1. a-SiO₂ functionalized with OH at 4.1 groups/nm², surface O atom (bonded to Si, and to Hf of the adsorbate; 0.5 Å below the adsorbate-free surface's top heavy atom; one of 3 alike) beside the adsorbed product of the step O-H* + (O)2HfCl2* → (O)3HfCl* + HCl (earlier: HfCl4 binds at O-H and loses Cl as HCl, then the grafted group loses Cl as HCl to another O-H), adsorbate coverage of 0.69 per nm²: HSE06 ΔSCF on r2SCAN+rVV10 geometries (remark: its lab check passed, but had no case like this; one small patch, and a learned potential made the glass; the surface is metastable, as it has a lower form; the product may have lower forms) O 1s core-electron binding energy (CEBE) from the adsorbate-free substrate's vacuum level on a scale anchored to one measured line 537.44 eV, O 1s binding energy shift relative to the substrate peak -0.73 eV
2. pristine (001) facet of m-HfO₂, surface O atom (bonded to 4 Hf; 2.8 Å below the adsorbate-free surface's top heavy atom) beside reacted H2O (split into OH (on Hf) and H (on O)), adsorbate coverage of 0.95 per nm²: PBEsol ΔSCF on r2SCAN+rVV10 geometries (remark: its lab check passed, but had no case like this; the surface is metastable, as it has a lower form; other products may be lower) O 1s core-electron binding energy (CEBE) from the adsorbate-free substrate's vacuum level on a scale anchored to one measured line 536.40 eV, O 1s binding energy shift relative to the substrate peak 0.22 eV
3. GaN(0001) with 75% OH and 25% H₂O on the top-layer Ga sites, surface O atom (bonded to H and Ga, and to Mo of the adsorbate; 0.1 Å below the adsorbate-free surface's top heavy atom; one of 2 alike) beside the adsorbed product of the step O-H* + MoO2Cl2 → O-MoO2Cl* + HCl, adsorbate coverage of 0.95 per nm²: PBEsol ΔSCF on r2SCAN+rVV10 geometries (remark: its lab check passed, but had no case like this; the slab has an unscreened polarization field; the surface is metastable, as it has a lower form; the slab's own field lowers the top's lines by roughly 0.2 eV against the substrate's; the product may have lower forms) O 1s core-electron binding energy (CEBE) from the adsorbate-free substrate's vacuum level on a scale anchored to one measured line 536.36 eV
4. Ru(0001)/a-HfO₂/Ru(0001), O atom (bonded to 2 Hf at 1.96 to 2.03 Å with an angle of 112°; 4.9 Å into the amorphous HfO2 from the electrode's outer plane) in a stack: r2SCAN ΔSCF (remark: atoms' shifts narrowly missed their lab check; one small model of the interface; the stack has a lower, rebuilt form; the oxide's binding energies are probably too high) E_B(O 1s) relative to E_F, calibrated to one measured peak 529.40 eV
5. o-phase Hf₀.₅Zr₀.₅O₂ with W(001) top and bottom electrodes and 6.0 added O per nm², O atom (bonded to 2 Zr at 2.10 to 2.33 Å and 2 Hf at 2.15 to 2.20 Å; 4.1 Å into the orthorhombic Hf0.5Zr0.5O2 from the electrode's outer plane that the polarization points towards) in a stack: PBEsol ΔSCF on r2SCAN geometries (remark: atoms' shifts narrowly missed their lab check; one small model of the interface; the stack has a lower, rebuilt form; the oxide's binding energies are probably too high) E_B(O 1s) relative to E_F, calibrated to one measured peak 531.14 eV
6. TiN(111) with a complete O monolayer at the would-be N positions and 1/3 ML of H bound to O, surface O atom (bonded to 3 Ti, and to In of the adsorbate; level with the adsorbate-free surface's top heavy atom) beside intact adsorbed InMe3, adsorbate coverage of 1.08 per nm²: RPBE ΔSCF on r2SCAN+rVV10 geometries (remark: its lab check passed, but had no case like this; an idealized termination) E_B(O 1s) (E_F = 0, calibrated to one experimental line) 530.39 eV
7. clean rutile-TiO₂(110) slab, surface O atom (bonded to 3 Ti; 2.5 Å below the surface's top heavy atom; one of 6 alike): r2SCAN ΔSCF on r2SCAN+rVV10 geometries O 1s XPS binding energy on the vacuum scale with single-line experimental calibration 535.43 eV, O 1s binding energy shift relative to the substrate peak -0.63 eV, O 1s BE shift from the substrate line (initial-state part only) -0.60 eV, final-state contribution to the O 1s core-level shift relative to the substrate peak -0.03 eV
8. clean MgO(100) slab, surface O atom (bonded to 5 Mg, and to O of the adsorbate; 0.1 Å below the adsorbate-free surface's top heavy atom) beside adsorbed atomic O, adsorbate coverage of 0.71 per nm²: PBEsol ΔSCF on r2SCAN+rVV10 geometries (remark: less sure, as electrons probably drifted into a level that the hole pulls down) O 1s core-electron binding energy (CEBE) from the adsorbate-free substrate's vacuum level on a scale anchored to one measured line 536.41 eV, O 1s binding energy shift relative to the substrate peak 2.37 eV
9. hydroxylated α-Al₂O₃(0001) (15.3 bridging OH/nm²), surface O atom (bonded to H and 2 Al, and to Ir of the adsorbate; donating 2 H bonds to O; level with the adsorbate-free surface's top heavy atom; one of 2 alike) beside the adsorbed product of the step O-H* + Ir(acac)3 → O-Ir(acac)2* + Hacac, adsorbate coverage of 0.73 per nm²: HSE06 ΔSCF on r2SCAN+rVV10 geometries (remark: its lab check passed, but had no case like this; the product may have lower forms) O 1s core-electron binding energy (CEBE) from the adsorbate-free substrate's vacuum level on a scale anchored to one measured line 536.45 eV, O 1s binding energy shift relative to the substrate peak 2.29 eV
10. bare Ru(0001), O atom (in C13H17HfO; bonded to C and Hf, and to Ru of the surface) of reacted Hf(MeCp)2Me(OMe) (split into C13H17HfO (on Ru) and CH3 (on Ru)), coverage 0.63 per nm²: r2SCAN ΔSCF on r2SCAN+rVV10 geometries (remark: its lab check passed, but had no case like this; other products may be lower) E_B(O 1s) (E_F = 0, calibrated to one experimental line) 531.69 eV
11. TiN(001)/a-ZrO₂/TiN(001) stack with 5.2 extra O atoms per nm², added O atom (bonded to 2 Ti at 1.86 to 2.08 Å and 1 Zr at 1.99 Å; 1.7 Å into the amorphous ZrO2 from the electrode's outer plane) at interstitial O (1.7 Å into the amorphous ZrO2 from the electrode's outer plane) in a stack: r2SCAN ΔSCF (remark: atoms' shifts narrowly missed their lab check; one small model of the interface; includes a wider rearrangement of the stack; atoms move off their sites; the oxide's binding energies are probably too high) E_B(O 1s) relative to E_F, calibrated to one measured peak 529.60 eV
12. bare AlN(10-10), O atom (bonded to Mo, and to Al of the surface) of intact adsorbed MoO2Cl2, coverage 1.08 per nm²: HSE06 ΔSCF on r2SCAN+rVV10 geometries (remark: its lab check passed, but had no case like this; partly dissociated, with a bond stretched by over 18%; at best metastable, as a reacted form is lower; less sure, as electrons probably drifted into a level that the hole pulls down) O 1s core-electron binding energy (CEBE) from the adsorbate-free substrate's vacuum level on a scale anchored to one measured line 536.25 eV